Calculated properties

When AuFe4Sc (F-43m) is calculated with MACE-MPA-0 (machine-learned potential), the bulk modulus is 149 GPa.

We ran HSE06 on FeIr2Cd3 (P4/mmm) (remark: not the ground state; without LO-TO splitting) and found that its top optical phonon is 205 cm-1.